Computed values

CsNaSe (P4/nmm) was studied in HSE06 hybrid DFT, where its computed min. direct gap equals 3.22 eV, its computed band-gap energy (incl. SOC) equals 2.96 eV and its computed smallest direct gap including spin–orbit coupling (SOC) equals 3.09 eV.
Within HSE06 hybrid DFT, Fr2KNbTe4 (I-42m) is found to have a computed min. direct gap of 1.85 eV, a computed band-gap energy (incl. SOC) of 1.69 eV and a computed smallest direct gap including spin–orbit coupling (SOC) of 1.69 eV.